Simulation summary

rev-vdW-DF2 gives Sn2HfTe6 (space group C2/m) (remark: without LO-TO splitting) a maximum zone-center phonon frequency (no LO-TO splitting) of 162 cm⁻¹. MACE-MPA-0 (machine-learned potential) predicts that Au2GeSe3 (space group Cc) (remark: without LO-TO splitting) has a maximum zone-center phonon frequency (no LO-TO splitting) of 231 cm⁻¹. MACE-MPA-0 (machine-learned potential) predicts that hexagonal VSi2 (remark: without LO-TO splitting) has a maximum zone-center phonon frequency (no LO-TO splitting) of 401 cm⁻¹. r2SCAN meta-GGA predicts that CrCo2Zn (space group Fm-3m) (remark: without LO-TO splitting) has a maximum zone-center phonon frequency (no LO-TO splitting) of 259 cm⁻¹. r2SCAN meta-GGA predicts that Al4BAs3Sb2 (space group R3m) (at 0.5 GPa) (remark: without LO-TO splitting) has a maximum zone-center phonon frequency (no LO-TO splitting) of 621 cm⁻¹. PET-OMAD-S (machine-learned potential) gives GaAl3N3As (space group P3m1) (-2.4% biaxial strain in the (0001) plane, other dimensions held) (remark: without LO-TO splitting) a maximum zone-center phonon frequency (no LO-TO splitting) of 727 cm⁻¹. r2SCAN meta-GGA predicts that Cd2Fe3Si (space group R-3m) (+2.4% (0001) biaxial strain) (remark: without LO-TO splitting) has a maximum zone-center phonon frequency (no LO-TO splitting) of 408 cm⁻¹. PET-OMat-S+D3(BJ) (machine-learned potential) gives RbKSb2S4 (space group C2) (remark: without LO-TO splitting) a maximum zone-center phonon frequency (no LO-TO splitting) of 326 cm⁻¹. PET-OMAD-S (machine-learned potential) predicts that In3Ga2As4Sb (space group R3m) (at 4.5 GPa) (remark: without LO-TO splitting) has a maximum zone-center phonon frequency (no LO-TO splitting) of 272 cm⁻¹. DFT (PBEsol) predicts that TlSbF4 (space group C2) (remark: doubtful: it relaxed to a cell whose proportions differ from the given one's by over 8%; without LO-TO splitting) has a maximum zone-center phonon frequency (no LO-TO splitting) of 473 cm⁻¹. DFT (PBEsol) predicts that K3SbTe3 (space group R3m) (remark: without LO-TO splitting) has a maximum zone-center phonon frequency (no LO-TO splitting) of 165 cm⁻¹. PET-OMAD-S+D3(BJ) (machine-learned potential) predicts that WAlO4 (space group C2/m) (-1% biaxial strain in the (001) plane) (remark: without LO-TO splitting) has a maximum zone-center phonon frequency (no LO-TO splitting) of 885 cm⁻¹. PET-OMAD-S (machine-learned potential) predicts that Hf3TiO8 (space group P-43m) (remark: without LO-TO splitting) has a maximum zone-center phonon frequency (no LO-TO splitting) of 731 cm⁻¹. DFT (PBEsol) predicts that YBiSbInO6 (space group R3) (at 2 GPa) (remark: without LO-TO splitting) has a maximum zone-center phonon frequency (no LO-TO splitting) of 622 cm⁻¹. PET-MAD-S 1.6 (machine-learned potential) predicts that NbRu2Cu (space group Fm-3m) (remark: without LO-TO splitting) has a maximum zone-center phonon frequency (no LO-TO splitting) of 201 cm⁻¹. r2SCAN meta-GGA gives In4As3Bi (space group P-43m) (remark: without LO-TO splitting) a maximum zone-center phonon frequency (no LO-TO splitting) of 197 cm⁻¹.